Computed values

When an In atom (neighbours O at 2.08, 2.08, 2.10, 2.22 and 2.38 Å; nearest metal Zn at 3.00 Å; 2.56 Å from the defect) at an O vacancy (charge +2; the missing O was bonded to 1 In, 1 Ga and 2 Zn; nearest metals Zn at 2.1 Å, Zn at 2.3 Å, Ga at 2.3 Å, In at 2.6 Å and Ga at 2.9 Å) in amorphous In-Ga-Zn-O (In:Ga:Zn = 1:1:4) is calculated with LAK ΔSCF on r2SCAN geometries (remark: not checked against measurements; a learned potential made the glass; without the cell's charged background, about 0.2 eV higher per unit of positive charge), the In 3d chemical shift in binding energy, referenced to the average of all In sites in the defect-free film is 0.58 eV.
When the aqueous cleavage of the Si-H bond of Si(SiH3)F2-H (a cluster model of silicon) by F⁻ with NH4⁺ (3 further explicit waters, etchant at 1 mol/L, its parts already together, associative path) is calculated with LC-ωPBE-D3(BJ)/SMD//B3LYP-D4 (remark: this method missed its lab check; the change with temperature is unreliable), the log10 of the pseudo-first-order Eyring rate constant per bond in s⁻¹ at 80 °C and 1 mol/L preassociated etchant is -0.6.
We ran DD-PBE0 on HSE06 geometries on a complex of a zinc-on-gallium substitution and a cadmium-on-gallium substitution in gallium mononitride (charge 0, spin 1, about C1 symmetry, nucleus: Zn with 4 N at 2.00 to 2.02 Å, part of the defect, 2.02 Å from the atom with the most spin) (remark: the isotropic part lacks core polarization) and found that its isotropic part of the zinc-67 hyperfine coupling is -18.9 MHz and its ⁶⁷Zn anisotropic hyperfine constant b (A∥ = a + 2b) is -2.58 MHz.
We ran harmonic transition-state theory on RPBE//rev-vdW-DF2 on the reaction Rh(EtCp)(cod)* → Rh(cyclo[C(CHCH3)CHCHCHCH])(cod)* + H* on Rh(100) (cod: 1,5-cyclooctadiene) (remark: an adsorbate's ring lies on the surface, and has nearly left its metal) and found that its log10(k$_{rev}$/s⁻¹) at 300 °C, per site at unit coverages is 5.6.
We ran B3LYP-D4/C-PCM on the second intermediate in the aqueous cleavage of the Sc-O bond of ScCl2(H2O)-OSc(OH)2(H2O) (a cluster model of Sc2O3) by HF2⁻ (3 further explicit waters, etchant at 1 mol/L, a path on which the metal first binds the new group; at this point: with the bond whole and a new group other than water on the metal) and found that its distance between the central Sc and the leaving O is 2.144 Å.
When O trapped at a vacancy of C in VC [Fm-3m] (O next to 6 V) is calculated with r2SCAN+rVV10 on rescaled r2SCAN geometries (remark: not checked against measurements; run without spin, though r2SCAN would give the crystal moments), the interstitial O–vacancy binding energy without zero-point correction (positive = attractive) is 3.21 eV and the E$_{b}$(O–vacancy) for interstitial O (positive = bound, incl. r²SCAN ZPE) is 3.21 eV.
We ran r2SCAN ΔSCF on r2SCAN+rVV10 geometries on a C atom (bonded to 3 H and C; one of 5 alike) of intact adsorbed Ta(OEt)5 on hydroxyl-covered (0001) face of alpha-Al$_{2}$O$_{3}$ bearing 15.3 bridged OH groups per square nanometre (at a coverage of 0.73/nm²) (remark: not checked against measurements) and found that its core-level C 1s binding-energy shift (relative to C bonded to 3 H and C in gaseous Ta(OEt)5) is -0.88 eV, its initial-state part of the C 1s shift (relative to C bonded to 3 H and C in gaseous Ta(OEt)5) is -0.09 eV and its final-state (screening) part of the C 1s shift (relative to C bonded to 3 H and C in gaseous Ta(OEt)5) is -0.79 eV.
When the reaction NH3(g) + C2H5* → NH2* + C2H6(g) (exchange with a surface group; the molecule's H atom bonds to the surface group's C atom, and the rest of the molecule stays on the surface) at a surface In atom on H-passivated InN(0001), except at the reaction site (H coverage of 3/4 monolayer, adjacent In-H group, surface supercell of 1.30 nm²) is calculated with RPBE//r2SCAN+rVV10 (remark: not checked against measurements; includes a rearrangement after desorption), the product desorption energy is -0.62 eV.
We ran r2SCAN+rVV10 on the etch step (*Ge)2(*GeH)Si(OH) + HF(g) + H2O(g) → (*Ge)2SiF(OH) + *GeH2 + H2O(g) (HF breaking the Si-Ge dimer bond, with H2O as the proton's relay) on (OH + H)/Si$_{0.5}$Ge$_{0.5}$(100) (one Si–OH and one Ge–H per dimer, alternate sides of the row) (Si site with initial bond lengths Si-O 1.66 Å and Si-Ge 2.39, 2.39, 2.46 Å, breaking the 2.46 Å bond, 1.22 nm² cell) (remark: not checked against measurements; one random arrangement of the alloy) and found that its total adsorption energy of the two co-adsorbed reactants (negative for exothermic adsorption) is -1.30 eV, its relative energy of the separated products (separated reactants = 0) is -1.44 eV, its rxn energy (sep. reactants → sep. products, best site found) is -1.50 eV, its energy of reaction from infinitely separated reactants to surface-bound products prior to desorption is -1.72 eV and its desorption energy of the gas-phase product is 0.29 eV.
We ran r2SCAN-D4//ωB97X-D3(BJ) on the gas-phase dissociative ionization e⁻ + Fe(C2Me2)(CO)4 → Fe(CO)4 + MeC≡CMe⁺ + 2 e⁻ (C2Me2: 2-butyne) (remark: not checked against measurements; the double hybrid and the other functionals disagree; a ground state's spin is unsure) and found that its thermochemical onset at 0 K is 10.25 eV.
We ran PBEsol on r2SCAN geometries on Ge on W's site in amorphous Ni55W45 (mean over sites) (remark: not checked against measurements; a learned potential made the glass; only 1 site gave a value) and found that its substitutional energy with respect to bulk germanium and bulk tungsten is -0.28 eV.
When a complex of an interstitial lithium atom and a titanium-on-hafnium substitution in baddeleyite-type hafnium(IV) oxide (total magnetic moment 1 μB for q = 0 and 2 μB for q = -1) is calculated with DD-r2SCAN + one-dimensional multiphonon theory with HSE06 coupling (remark: from an extrapolated curve; near or past the s-wave limit, so it only shows fast capture; such values missed their lab check badly, and real capture can be far faster), the direct non-radiative multiphonon capture cross-section for electrons at 300 K, defect initially in charge state 0 is 1.7e-14 cm².
We ran HSE06 on r2SCAN+rVV10 geometries on monoclinic (P21/c) Hf0.5Zr0.5O2 with Zn on 3.12% of the cation sites and W on 3.12% of the cation sites (stress-free, one quasi-random Hf15Zr15ZnWO64 cell) (remark: not checked against measurements) and found that its highest occupied electronic level measured from that of the polar Pca2_1 structure, with energies lined up at the anions is 0.01 eV and its CBM relative to the polar Pca21 phase's CBM, anion-aligned is -0.13 eV.
We ran RPBE on Be on B's site next to N on B's site in h-BN [P63/mmc] (at the measured lattice, charge +1, Cs symmetry) and found that its minimum N-N bond distance at the defect site is 1.303 Å and its average Be–N bond length over 2 bonds to the defect Be is 1.522 Å.
We ran optB88-vdW//rev-vdW-DF2 on the reaction Al(iPr-amd)Cl* → AlCl* + iPr-amd* on Al/Cu-terminated η2-CuAl(001) (axes b < c < a) (iPr-amd: N,N'-diisopropylacetamidinate) (remark: the same calculation in rev-vdW-DF2 missed its lab check; DFT didn't follow the whole path) and found that its activation energy (E$_{a}$) relative to the adsorbed reactant state is 1.50 eV.
When the aqueous-phase hydrolysis of the Ge-O linkage by H$_{3}$O⁺ in the Ge(OGeH$_{3}$)(OH)$_{2}$-OGeH$_{3}$ cluster representing GeO$_{2}$ (explicit solvation by 3 further H2O, 1 mol dm⁻³ etchant, by an associative mechanism) is calculated with ωB97M-V/SMD//B3LYP-D4 (remark: this method missed its lab check; probably too high, as the hydronium must stay beside the bond), the ΔG(separated reactants → reactant complex) at 25 °C is 20.5 kJ mol⁻¹, the activation free energy ΔG‡ from the isolated reactants to TS1 at 25 °C (H transfer with formation of the Ge-O bond) is 38.5 kJ mol⁻¹, the relative Gibbs energy of intermediate 1 (adduct, 25 °C, separated reactants = 0) is 32.5 kJ mol⁻¹, the ΔG of the second intermediate vs. separated reactants (adduct, 25 °C) is 45.7 kJ mol⁻¹, the ΔG(separated reactants → Ge-O cleavage TS3) at 25 °C is 47.3 kJ mol⁻¹ and the Gibbs free energy of the product complex relative to the separated reactants at 25 °C is 30.0 kJ mol⁻¹.